Calculated properties

- Si: the Si(001) surface with 1 B and 1 C added, structure bf6501: PBEsol E_rel (start = 0) -1.85 eV